SnGe (F-43m), +4.5% biaxial strain in the (001) plane, other dimensions held / GGA-PBEsol / ρλ along the c-axis 134.8 10⁻¹⁶ Ω m² / strain energy E<sub>s</sub> 37.61 meV/atom / average in-plane stress (tensile positive) 4.217 GPa